Calculated properties

initially clean Al(100) with 0.8 F atoms added per nm², recoil ejection of AlF from the surface, AlF with its shared ligands kicked outward normal to the surface, its Al bonded to 8 surface Al atoms and its F atoms making 1 bonds to surface Al, Al 1.16 Å under the uppermost atom, 1.27 nm², 0 K, one run at 3.124 eV recoil; r2SCAN molecular dynamics; outward normal displacement Δz of AlF at 15.23 fs 0.53 Å; outward normal displacement Δz of AlF at 30.71 fs 1.02 Å; outward normal displacement Δz of AlF at 48.32 fs 1.52 Å; outward normal displacement Δz of AlF at 68.95 fs 2.04 Å; outward normal displacement Δz of AlF at 90.76 fs 2.51 Å; outward normal displacement Δz of AlF at 121.82 fs 3.04 Å